Relaxed structures from a DFT study of Ge on C's site next to Mg on C's site in C (Fd-3m)

They can include metastable forms and reference structures, such as a clean host or a free molecule. Learned potentials proposed many of the starting structures, and made any amorphous part.

A periodic cell (C254GeMg, charge -1, net moment 1 μB), relaxed in DD-r2SCAN (17.3% exact exchange):
256
Lattice="-7.0916 7.0916 7.0916 7.0916 -7.0916 7.0916 7.0916 7.0916 -7.0916" pbc="T T T"
C 7.096 7.054 -7.054
C 7.093 5.305 -5.304
C 5.319 7.087 -5.314
C 6.204 4.425 -4.425
C 4.432 6.205 -4.43
C 7.97 6.209 -4.424
C 6.203 7.978 -4.431
C 7.087 3.543 -3.541
C 5.317 5.316 -3.546
C 3.549 7.096 -3.546
C 7.086 7.095 -3.546
C 5.318 8.863 -3.547
C 2.659 2.661 -2.657
C 4.429 4.428 -2.664
C 7.963 4.437 -2.652
C 2.665 6.213 -2.663
C 6.201 6.206 -2.661
C 4.433 7.979 -2.662
C 2.662 9.749 -2.658
C 9.695 2.684 -2.609
C 3.547 1.77 -1.771
C 7.083 1.774 -1.772
C 5.316 3.54 -1.779
C 3.545 5.312 -1.782
C 7.083 5.319 -1.775
C 5.317 7.088 -1.779
C 3.547 8.863 -1.774
C 1.778 10.632 -1.768
C 10.57 1.765 -1.733
C 8.825 3.552 -1.742
C 2.674 0.879 -0.876
C 6.201 0.893 -0.892
C 9.712 0.89 -0.852
C 4.431 2.658 -0.888
C 7.955 2.662 -0.869
C 2.658 4.43 -0.89
C 6.198 4.421 -0.896
C 4.429 6.188 -0.905
C 7.975 6.207 -0.893
C 2.658 7.973 -0.893
C 6.206 7.976 -0.895
C 0.888 9.747 -0.883
C 2.669 11.512 -0.877
C 0.894 13.278 -0.877
C 13.327 0.854 -0.819
C 0.923 2.655 -0.849
C 3.554 -0.004 0.005
C 7.087 0.015 -0.008
C 10.625 -0.001 0.015
C 1.805 1.776 0.034
C 5.316 1.775 -0.001
C 8.842 1.774 0.02
C 3.546 3.543 0.001
C 7.079 3.541 0.005
C 1.768 5.314 -0.004
C 5.318 5.297 -0.022
C 8.859 5.322 0.005
C 3.543 7.064 -0.029
C 7.096 7.086 -0.016
C 1.772 8.86 0.001
C 0.004 10.632 0.006
C 1.781 12.397 0.009
C 6.202 6.169 0.85
C 4.419 7.929 0.845
C 2.665 -0.893 0.894
C 6.211 -0.857 0.868
C 9.749 -0.884 0.893
C 0.896 0.879 0.903
C 4.435 0.891 0.888
C 7.969 0.895 0.895
C 11.524 0.886 0.889
C -0.886 2.661 0.888
C 2.676 2.656 0.904
C 6.198 2.66 0.89
C 9.748 2.66 0.89
C 0.881 4.43 0.886
C 4.43 4.426 0.882
C 7.976 4.425 0.885
C -0.892 6.213 0.894
C 2.651 6.193 0.88
C 0.879 7.973 0.887
C -0.887 9.749 0.891
C 2.673 9.727 0.901
C 0.895 11.512 0.898
C -0.884 13.272 0.909
C 7.12 -1.707 1.742
C 5.329 7.047 1.711
C 3.499 8.734 1.727
C 3.554 -1.776 1.783
C 10.637 -1.774 1.777
C 1.776 -0.004 1.782
C 5.319 0.014 1.769
C 8.871 0.016 1.777
C 0.001 1.77 1.776
C 3.554 1.775 1.782
C 7.086 1.777 1.778
C 10.64 1.776 1.774
C 1.772 3.543 1.774
C 5.316 3.542 1.773
C 8.866 3.543 1.774
C -0.011 5.312 1.774
C 3.541 5.312 1.769
C 7.093 5.3 1.759
C -1.774 7.096 1.778
C 1.742 7.064 1.772
C -0.002 8.863 1.775
C -1.775 10.632 1.78
C 1.784 10.626 1.789
C 6.268 7.909 2.455
C 6.257 -2.557 2.591
C 8.008 6.172 2.641
C 2.617 7.929 2.647
C 9.751 -2.656 2.661
C 2.647 -2.648 2.686
C 4.428 -0.866 2.657
C 7.994 -0.857 2.653
C 2.66 0.891 2.663
C 6.204 0.895 2.662
C 9.757 0.894 2.659
C -2.657 2.658 2.659
C 0.884 2.658 2.659
C 4.436 2.659 2.664
C 7.978 2.66 2.661
C -0.892 4.428 2.658
C 2.653 4.426 2.659
C 6.205 4.424 2.656
C 9.759 4.422 2.659
C -2.659 6.205 2.66
C 0.867 6.188 2.657
C 4.427 6.197 2.655
C -0.89 7.979 2.661
C -2.662 9.749 2.663
C 0.883 9.747 2.665
C 10.636 -3.547 3.546
C 7.099 -3.428 3.508
C 8.877 -1.753 3.546
C 5.307 -1.729 3.535
C 3.54 0.014 3.548
C 7.094 0.014 3.545
C 1.771 1.775 3.544
C 5.321 1.777 3.549
C 8.867 1.776 3.547
C -3.54 3.54 3.546
C -0.007 3.54 3.544
C 3.545 3.542 3.544
C 7.093 3.543 3.547
C -1.774 5.316 3.545
C 1.75 5.297 3.546
C 5.31 5.305 3.538
C 8.883 5.299 3.544
C 7.139 7.031 3.479
C -3.543 7.087 3.548
C -0.008 7.088 3.545
C -1.776 8.863 3.546
C 1.759 8.864 3.55
C 1.754 -1.755 3.551
C 3.483 7.047 3.557
C 3.449 -3.448 3.677
C 6.035 -4.024 4.263
C 7.992 -2.626 4.427
C 2.639 -0.857 4.439
C 6.202 -0.868 4.431
C 0.88 0.893 4.43
C 4.433 0.895 4.432
C 7.979 0.892 4.432
C -0.889 2.656 4.429
C 2.662 2.66 4.427
C 6.207 2.659 4.435
C -2.653 4.425 4.432
C 0.876 4.421 4.427
C 4.427 4.424 4.433
C 7.984 4.424 4.434
C -4.411 6.181 4.436
C -0.89 6.206 4.429
C 2.621 6.169 4.431
C 6.195 6.171 4.423
C -2.659 7.978 4.431
C 0.877 7.976 4.434
C -0.891 9.748 4.431
C 4.363 -2.557 4.485
C 4.227 7.909 4.496
C 8.864 -3.544 5.317
C 5.28 -3.428 5.328
C 7.092 -1.754 5.32
C 3.513 -1.707 5.349
C 1.763 0.015 5.316
C 5.317 0.014 5.322
C 8.864 0.004 5.316
C 0 1.774 5.311
C 3.55 1.777 5.314
C 7.093 1.776 5.321
C -1.77 3.543 5.315
C 1.776 3.541 5.307
C 5.319 3.543 5.321
C -3.533 5.305 5.321
C -0.004 5.319 5.312
C 3.531 5.3 5.322
C 7.094 5.308 5.323
C -5.283 7.054 5.324
C -1.775 7.095 5.314
C 1.756 7.086 5.324
C 5.251 7.031 5.368
C 7.271 -5.431 5.499
C 4.429 -4.425 6.197
C 2.645 -2.645 6.217
C 6.199 -2.626 6.22
C 4.425 -0.857 6.223
C 7.976 -0.879 6.205
C 2.667 0.895 6.197
C 6.204 0.892 6.207
C -2.655 2.655 6.203
C 0.902 2.662 6.184
C 4.433 2.66 6.207
C -0.881 4.437 6.192
C 2.657 4.425 6.204
C 6.205 4.424 6.212
C -2.653 6.209 6.199
C 0.879 6.207 6.203
C 4.412 6.172 6.236
C 5.324 -5.315 7.095
C 3.543 -3.542 7.093
C 7.089 -3.544 7.093
C 5.317 -1.753 7.105
C 3.548 0.016 7.099
C 7.087 0.004 7.093
C -1.77 1.772 7.079
C 1.792 1.774 7.07
C 5.319 1.776 7.095
C -3.531 3.534 7.104
C 3.545 3.543 7.095
C 0.029 3.552 7.054
C -1.769 5.336 7.075
C 1.777 5.322 7.087
C 5.315 5.299 7.111
C 0.919 0.89 7.941
C -0.838 2.684 7.924
C 4.432 -2.656 7.98
C 2.665 -0.884 7.978
C 4.431 0.894 7.985
C 2.661 2.66 7.976
C -2.634 4.444 7.967
C 0.897 4.446 7.965
C 4.431 4.422 7.988
C 0.038 1.765 8.799
C -1.643 3.644 8.769
C 5.317 -3.547 8.865
C 3.548 -1.774 8.865
C 1.786 -0.001 8.853
C 3.546 1.776 8.868
C 1.773 3.55 8.863
C 0.877 2.667 9.749
C 2.66 0.886 9.752
Ge -2.409 2.495 10.003
C 1.775 1.777 10.644
Mg -1.085 1.27 11.327
C 0.953 0.854 11.556

A periodic cell (C254GeMg, charge +1, net moment 1 μB), relaxed in r2SCAN:
256
Lattice="-7.1201 7.1201 7.1201 7.1201 -7.1201 7.1201 7.1201 7.1201 -7.1201" pbc="T T T"
C 7.121 7.118 -7.111
C 6.229 6.225 -6.223
C 7.124 5.335 -5.336
C 5.339 7.119 -5.335
C 6.23 4.448 -4.449
C 4.451 6.23 -4.448
C 7.117 3.559 -3.559
C 5.341 5.339 -3.563
C 3.565 7.127 -3.561
C 2.677 2.677 -2.67
C 4.451 4.446 -2.677
C 8 4.452 -2.666
C 2.681 6.241 -2.674
C 6.229 6.229 -2.676
C 4.452 8.012 -2.674
C 2.671 9.79 -2.67
C 9.737 2.688 -2.618
C 3.561 1.78 -1.78
C 7.11 1.779 -1.777
C 1.797 3.579 -1.778
C 5.339 3.553 -1.788
C 8.864 3.566 -1.751
C 3.565 5.336 -1.793
C 7.115 5.338 -1.786
C 5.34 7.116 -1.791
C 3.56 8.899 -1.785
C 1.783 10.677 -1.776
C 10.608 1.786 -1.735
C 2.673 0.892 -0.886
C 6.224 0.891 -0.89
C 0.921 2.702 -0.855
C 4.449 2.668 -0.892
C 7.988 2.67 -0.874
C 6.225 4.436 -0.903
C 2.678 4.454 -0.891
C 0.892 6.242 -0.886
C 4.449 6.212 -0.915
C 2.667 8.005 -0.902
C 6.233 8.005 -0.905
C 9.744 0.883 -0.846
C 3.562 -0.003 0.003
C 7.114 0.006 0.001
C 10.661 -0.004 0.024
C 1.793 1.784 0.015
C 5.336 1.779 0
C 8.876 1.783 0.023
C 0 3.581 0.022
C 3.561 3.557 -0.001
C 7.108 3.553 0.002
C 1.777 5.338 -0.001
C 5.339 5.314 -0.028
C 3.553 7.089 -0.041
C 7.127 7.11 -0.024
C 1.774 8.895 -0.007
C 5.341 8.897 -0.023
C 0.004 10.676 0.005
C 6.23 6.185 0.84
C 4.429 7.954 0.828
C 2.675 -0.897 0.895
C 6.233 -0.877 0.887
C 9.783 -0.891 0.903
C 0.893 0.891 0.896
C 4.449 0.891 0.891
C 7.999 0.893 0.902
C 11.562 0.89 0.903
C -0.891 2.678 0.902
C 2.676 2.67 0.897
C 6.223 2.667 0.892
C 9.785 2.671 0.898
C 4.449 4.441 0.883
C 8.009 4.44 0.885
C 0.889 4.456 0.901
C -0.895 6.244 0.905
C 2.662 6.218 0.881
C 0.88 8.007 0.888
C -0.89 9.79 0.893
C 2.675 9.766 0.892
C 0.898 11.564 0.897
C 5.343 7.066 1.692
C 3.499 8.759 1.708
C 3.573 -1.789 1.793
C 10.681 -1.781 1.784
C 7.149 -1.739 1.773
C 1.783 -0.004 1.783
C 5.34 0.006 1.78
C 8.902 0.012 1.787
C -0.001 1.78 1.784
C 3.562 1.779 1.783
C 7.113 1.782 1.786
C 10.677 1.784 1.787
C -1.784 3.563 1.787
C 1.779 3.558 1.783
C 5.336 3.553 1.778
C 8.899 3.558 1.783
C -0.012 5.338 1.787
C 3.553 5.33 1.773
C 7.12 5.318 1.76
C -1.781 7.129 1.788
C 1.744 7.091 1.775
C -0.003 8.9 1.782
C -1.779 10.676 1.784
C 1.794 10.667 1.794
C 6.281 7.938 2.415
C 8.041 6.195 2.638
C 2.675 -2.672 2.695
C 9.794 -2.666 2.671
C 6.281 -2.61 2.654
C 0.889 -0.889 2.673
C 4.452 -0.883 2.673
C 8.025 -0.867 2.672
C -0.89 0.89 2.671
C 2.671 0.89 2.67
C 6.228 0.894 2.673
C 9.792 0.897 2.674
C -2.67 2.67 2.673
C 0.888 2.668 2.671
C 4.45 2.667 2.67
C 8.009 2.67 2.672
C -0.897 4.448 2.673
C 2.664 4.442 2.67
C 6.229 4.438 2.662
C -2.671 6.232 2.673
C 0.868 6.214 2.671
C 4.445 6.216 2.659
C -0.894 8.013 2.674
C 2.617 7.959 2.652
C -2.67 9.789 2.671
C 0.887 9.787 2.673
C 5.328 5.321 3.549
C 7.176 7.058 3.476
C 7.161 -3.479 3.563
C 1.774 -1.773 3.566
C 5.341 -1.756 3.564
C 8.921 -1.755 3.56
C -0.001 0 3.558
C 3.56 0.005 3.561
C 7.122 0.011 3.562
C -1.78 1.78 3.559
C 1.78 1.779 3.557
C 5.34 1.782 3.561
C 8.9 1.783 3.562
C -3.558 3.558 3.561
C -0.007 3.555 3.559
C 3.557 3.553 3.557
C 7.119 3.557 3.56
C -1.784 5.341 3.562
C 1.756 5.318 3.558
C 8.913 5.325 3.556
C -3.559 7.121 3.56
C -0.01 7.118 3.562
C 3.488 7.075 3.555
C -1.782 8.9 3.561
C 1.764 8.898 3.563
C -3.556 10.682 3.557
C 3.499 -3.487 3.702
Mg 5.958 8.276 4.185
C 0.889 0.891 4.445
C 4.452 0.895 4.449
C -0.892 2.668 4.446
C 2.672 2.667 4.444
C 0.878 4.438 4.447
C 8.013 4.444 4.449
C -4.447 6.226 4.449
C -0.896 6.231 4.449
C 6.217 6.182 4.439
C -0.894 9.787 4.448
C 6.28 -4.194 4.522
C 4.429 -2.607 4.506
C 8.046 -2.625 4.453
C 2.667 -0.877 4.455
C 6.233 -0.874 4.455
C 8.009 0.896 4.45
C 6.23 2.669 4.451
C -2.671 4.45 4.45
C 4.442 4.438 4.45
C 2.624 6.187 4.457
C -2.671 8.011 4.45
C 0.877 8.007 4.454
C 4.182 7.901 4.559
C 1.78 0.005 5.335
C 5.34 0.012 5.345
C 8.9 0.006 5.335
C 0.002 1.779 5.329
C 3.565 1.781 5.334
C 7.119 1.783 5.341
C -1.78 3.56 5.335
C 1.782 3.553 5.329
C 5.339 3.556 5.342
C -3.559 5.337 5.343
C -0.006 5.34 5.334
C 3.54 5.317 5.344
C 7.121 5.331 5.343
C -5.335 7.119 5.342
C -1.784 7.122 5.339
C 1.758 7.112 5.349
C 7.176 -5.256 5.402
C 5.343 -3.472 5.394
C 7.127 -1.755 5.35
C 3.553 -1.739 5.372
C 5.257 7.053 5.407
C 4.445 -4.438 6.244
C 2.662 -2.66 6.243
C 0.892 -0.893 6.218
C 4.449 -0.865 6.249
C 2.681 0.894 6.22
C 6.229 0.896 6.232
C -2.668 2.668 6.223
C 0.905 2.669 6.208
C 4.451 2.669 6.23
C 8.009 2.668 6.23
C -4.445 4.445 6.237
C 2.663 4.438 6.232
C 6.229 4.443 6.236
C -0.887 4.454 6.217
C -2.67 6.233 6.228
C 0.878 6.227 6.234
C 6.217 -6.218 6.278
C 6.23 -2.619 6.275
C 4.415 6.188 6.272
C 5.328 -5.328 7.14
C 3.553 -3.552 7.13
C 1.777 -1.778 7.122
C 5.339 -1.751 7.147
C 3.565 0.013 7.125
C 7.115 0.007 7.123
C 1.801 1.78 7.095
C 5.341 1.783 7.122
C -3.547 3.548 7.13
C 0.028 3.568 7.08
C 3.561 3.556 7.122
C -5.336 5.336 7.125
C 1.781 5.342 7.119
C 5.337 5.322 7.139
C -1.775 5.351 7.11
C 4.449 -2.663 8.019
C 2.678 -0.889 8.006
C 0.926 0.888 7.965
C 4.451 0.898 8.015
C -0.839 2.687 7.951
C 2.674 2.67 8.006
C 4.449 4.441 8.02
C -2.647 4.451 8.01
C 0.899 4.458 8.002
C 0.041 1.778 8.82
C -1.635 3.642 8.819
C 3.561 -1.779 8.903
C 1.797 -0.001 8.881
C 3.564 1.784 8.899
C 1.785 3.565 8.895
C 2.676 -2.677 9.791
C 2.677 0.891 9.784
C 0.892 2.677 9.784
Ge -2.439 2.464 9.997
C 1.792 1.792 10.669
C 0.93 0.902 11.558
C 0.887 -0.889 13.349

A periodic cell (C254GeMg), relaxed in r2SCAN:
256
Lattice="-7.1201 7.1201 7.1201 7.1201 -7.1201 7.1201 7.1201 7.1201 -7.1201" pbc="T T T"
C 6.228 6.225 -6.225
C 7.123 5.336 -5.337
C 5.339 7.12 -5.337
C 4.451 6.231 -4.45
C 7.116 3.559 -3.559
C 5.341 5.339 -3.563
C 3.566 7.128 -3.56
C 2.678 2.677 -2.67
C 4.452 4.446 -2.677
C 7.998 4.452 -2.665
C 2.682 6.242 -2.675
C 6.229 6.23 -2.675
C 4.452 8.012 -2.674
C 2.671 9.79 -2.669
C 9.732 2.69 -2.615
C 3.562 1.78 -1.78
C 7.109 1.778 -1.777
C 1.799 3.58 -1.778
C 5.339 3.553 -1.788
C 3.566 5.337 -1.792
C 7.115 5.338 -1.786
C 5.34 7.117 -1.79
C 3.56 8.899 -1.783
C 1.783 10.677 -1.776
C 10.596 1.773 -1.731
C 8.861 3.564 -1.75
C 2.674 0.891 -0.885
C 6.224 0.89 -0.889
C 0.923 2.701 -0.856
C 4.449 2.668 -0.891
C 7.986 2.67 -0.872
C 6.224 4.436 -0.902
C 2.679 4.454 -0.891
C 0.892 6.241 -0.887
C 4.449 6.212 -0.913
C 2.667 8.005 -0.901
C 9.742 0.891 -0.848
C 0 -0.001 0.007
C 3.562 -0.005 0.004
C 7.113 0.004 0.002
C 10.659 -0.002 0.021
C 1.794 1.784 0.015
C 5.336 1.778 0.001
C 8.872 1.779 0.025
C 0 3.58 0.021
C 3.562 3.558 0
C 7.107 3.553 0.003
C 1.778 5.338 -0.001
C 5.34 5.315 -0.027
C 3.555 7.09 -0.038
C 1.773 8.896 -0.005
C 0.003 10.677 0.004
C 6.228 6.188 0.843
C 4.429 7.955 0.833
C 6.234 -0.879 0.888
C 9.785 -0.89 0.9
C 0.894 0.891 0.895
C 4.449 0.889 0.892
C 7.997 0.894 0.904
C 11.562 0.89 0.9
C -0.892 2.677 0.9
C 2.676 2.669 0.898
C 6.222 2.667 0.894
C 9.783 2.67 0.897
C 4.449 4.443 0.885
C 8.008 4.44 0.886
C 0.888 4.454 0.9
C -0.896 6.242 0.904
C 2.661 6.218 0.882
C 0.878 8.005 0.888
C -0.89 9.79 0.892
C 2.674 9.762 0.895
C 0.898 11.563 0.897
C 5.346 7.071 1.697
C 3.494 8.759 1.715
C 3.573 -1.794 1.794
C 10.681 -1.78 1.783
C 7.149 -1.742 1.776
C 1.783 -0.005 1.783
C 5.34 0.003 1.781
C 8.902 0.012 1.787
C -0.001 1.78 1.783
C 3.562 1.779 1.783
C 7.111 1.78 1.787
C 10.677 1.783 1.786
C -1.785 3.562 1.786
C 1.779 3.558 1.783
C 5.336 3.554 1.778
C 8.899 3.557 1.782
C -0.013 5.337 1.787
C 3.554 5.332 1.775
C 7.121 5.319 1.76
C -1.782 7.128 1.787
C 1.741 7.09 1.776
C -0.004 8.899 1.781
C -1.78 10.677 1.783
C 1.793 10.666 1.794
C 6.284 -2.613 2.65
C 2.612 7.955 2.65
C 2.674 -2.675 2.698
C 9.796 -2.665 2.67
C 0.888 -0.89 2.673
C 4.452 -0.886 2.674
C 8.027 -0.867 2.67
C -0.891 0.89 2.67
C 2.671 0.889 2.67
C 6.227 0.894 2.673
C 9.793 0.897 2.673
C -2.67 2.669 2.672
C 0.888 2.668 2.67
C 4.45 2.668 2.671
C 8.008 2.67 2.672
C -0.898 4.446 2.673
C 2.663 4.443 2.67
C 6.229 4.44 2.663
C -2.671 6.231 2.672
C 0.866 6.212 2.67
C 4.441 6.222 2.663
C -0.895 8.012 2.673
C -2.669 9.789 2.671
C 0.885 9.786 2.674
C -0.89 11.568 2.67
C 5.327 5.324 3.549
C 7.168 -3.477 3.567
C 1.773 -1.775 3.565
C 5.342 -1.762 3.563
C 8.924 -1.753 3.561
C -0.001 0 3.557
C 3.56 0.003 3.561
C 7.122 0.01 3.562
C -1.78 1.779 3.559
C 1.78 1.778 3.557
C 5.34 1.781 3.561
C 8.9 1.783 3.562
C -3.558 3.557 3.561
C -0.009 3.553 3.56
C 3.557 3.554 3.557
C 7.119 3.557 3.56
C -1.784 5.339 3.562
C 1.752 5.315 3.561
C -3.558 7.12 3.56
C -0.011 7.117 3.562
C 3.476 7.071 3.567
C -1.782 8.899 3.561
C 1.76 8.897 3.563
C -3.555 10.682 3.557
C 3.494 -3.495 3.701
C 8.051 -2.623 4.449
C 0.889 0.89 4.445
C 4.452 0.894 4.448
C 8.009 0.895 4.45
C -0.893 2.667 4.446
C 2.673 2.667 4.443
C 0.877 4.436 4.446
C 4.442 4.44 4.45
C 8.014 4.445 4.449
C -4.446 6.225 4.449
C -0.896 6.229 4.45
C 2.622 6.188 4.449
C 6.217 6.187 4.438
C -0.895 9.787 4.448
C 6.291 -4.197 4.512
C 4.429 -2.613 4.505
C 2.667 -0.879 4.455
C 6.233 -0.877 4.454
C 6.229 2.67 4.45
C -2.671 4.448 4.451
C 4.196 7.948 4.512
C -2.671 8.01 4.45
C 0.876 8.006 4.454
C 7.128 -1.757 5.349
C 1.781 0.004 5.334
C 5.34 0.01 5.343
C 8.901 0.006 5.336
C 0.002 1.778 5.33
C 3.566 1.78 5.333
C 7.119 1.783 5.34
C -1.78 3.559 5.337
C 1.782 3.553 5.328
C 5.339 3.557 5.34
C -3.558 5.336 5.345
C -0.007 5.338 5.336
C 3.539 5.319 5.342
C 7.12 5.333 5.341
C -5.335 7.119 5.341
C -1.784 7.12 5.34
C 1.755 7.111 5.349
C 7.179 -5.252 5.4
C 5.346 -3.477 5.389
C 3.555 -1.742 5.37
C 5.251 7.06 5.4
C 4.441 -4.443 6.238
C 2.661 -2.662 6.242
C 0.892 -0.893 6.219
C 4.449 -0.867 6.248
C -0.887 0.886 6.217
C 2.682 0.894 6.218
C 6.229 0.895 6.231
C -2.668 2.666 6.226
C 0.907 2.67 6.207
C 4.451 2.67 6.229
C 8.008 2.667 6.23
C -4.445 4.443 6.239
C 2.665 4.44 6.23
C 6.228 4.445 6.235
C -0.886 4.452 6.219
C -2.668 6.231 6.23
C 0.878 6.227 6.233
C 6.217 -6.218 6.273
C 6.228 -2.623 6.272
C 4.418 6.196 6.264
C 5.327 -5.329 7.136
C 3.554 -3.555 7.128
C 1.778 -1.779 7.122
C 5.34 -1.753 7.145
C 0.008 -0.009 7.097
C 3.566 0.012 7.123
C 7.115 0.006 7.122
C -1.779 1.777 7.102
C 1.804 1.779 7.093
C 5.341 1.783 7.121
C -3.547 3.546 7.134
C 0.029 3.564 7.082
C 3.561 3.557 7.12
C -5.336 5.335 7.125
C -1.777 5.345 7.115
C 1.781 5.341 7.119
C 5.334 5.325 7.135
C 4.449 -2.665 8.018
C 2.679 -0.89 8.006
C 0.931 0.891 7.963
C 4.452 0.897 8.014
C -0.836 2.69 7.953
C 2.676 2.67 8.005
C -2.644 4.445 8.015
C 4.45 4.442 8.018
C 0.901 4.458 8.002
C -4.445 6.221 8.017
C 0.048 1.773 8.817
C -1.64 3.625 8.835
C 3.562 -1.78 8.902
C 1.799 -0.002 8.88
C 3.565 1.783 8.898
C 1.787 3.565 8.895
C -0.829 0.828 9.537
C 2.676 -2.678 9.791
C 0.923 -0.924 9.759
C 2.678 0.89 9.783
C 0.897 2.677 9.783
Ge -2.44 2.439 10.021
C 0.059 -0.06 10.592
C 1.794 -1.795 10.676
C 1.794 1.792 10.669
Mg -1.157 1.156 11.304
C 0.932 0.902 11.558
C 0.887 -0.889 13.349
